First-principles data

Formula; Space group; Theory; Bulk modulus [GPa]
ordered MgS₀.₆Se₀.₄; Immm; PET-MAD-S 1.6 (machine-learned potential); 73